Simulation summary

Ba2 Si4 Sr3 [P2$_{1}$/c] | r2SCAN | elastic constant (C11): 60.2 GPa | elastic constant (C12): 26.7 GPa | elastic constant (C13): 24.5 GPa | elastic constant (C22): 59.1 GPa | elastic constant (C23): 23.4 GPa | elastic constant (C33): 44.8 GPa
C15H10AgN5O4 [P21] | r2SCAN+rVV10 | elastic constant (C11): 20.0 GPa | elastic constant (C12): 14.0 GPa | elastic constant (C13): 11.0 GPa | elastic constant (C22): 28.2 GPa | elastic constant (C23): 18.1 GPa | elastic constant (C33): 29.0 GPa
Ba1 O8 P2 Si1 [C2/m] | r2SCAN | elastic constant (C11): 144 GPa | elastic constant (C12): 80.0 GPa | elastic constant (C13): 28.8 GPa | elastic constant (C22): 310 GPa | elastic constant (C23): 49.2 GPa | elastic constant (C33): 145 GPa
Ca1 Ga2 Rh2 [I4/mmm] | r2SCAN | elastic constant (C11): 164 GPa | elastic constant (C12): 71.3 GPa | elastic constant (C13): 73.4 GPa | elastic constant (C33): 139 GPa | elastic constant (C44): 34.4 GPa | elastic constant (C66): 62.8 GPa